Compound & Space group & Method & Result \\
\hline
Au8Zn2Cd & C2/m & HSE06 & N(E) within ~0.4 eV of E_F 0.224 states/eV per atom \\
HfZr2N3 & P21/m & GGA-PBEsol & N(E) within ~0.4 eV of E_F 0.307 states/eV per atom; arithmetic mean of the Voigt and Reuss shear moduli 163.1 GPa; Young's modulus E in the Hill approximation 408.0 GPa; Poisson's ratio (Voigt–Reuss–Hill average) 0.251; longitudinal sound speed in the polycrystalline material 7.164 km s⁻¹; transverse wave speed c_T in a polycrystalline solid 4.130 km s⁻¹ \\